Simulation summary

We ran DFT (PBEsol) on Ge₂SnTiO₆ in P4mm and found that its mean electron effective mass is 0.47 electron masses.